DFT results

[LDA] LaTi2MgC (P4/mmm): N(E) within ~0.2 eV of EF = 1.278 states/eV per atom
[PBEsol] MgCd2Sn (P4/mmm): N(E) within ~0.2 eV of EF = 0.381 states/eV per atom, Voigt–Reuss–Hill shear modulus = 12.90 GPa, Hill Young's modulus EH = 35.84 GPa, C11 = 82.43 GPa, C12 = 40.65 GPa, C13 = 41.86 GPa
[BEEF-vdW] Ca3Ag2Zn (Cmmm): N(E) within ~0.2 eV of EF = 0.873 states/eV per atom
[r²SCAN-L] Mo2Ga (I4/mmm): N(E) within ~0.2 eV of EF = 0.854 states/eV per atom, average electron speed at the Fermi level = 3.368 10⁵ m/s